First-principles data

crystal	space group	case	functional	atomic volume [A^3/atom]
In3Al3NP5	P3m1	at 1.5 GPa	HISS	21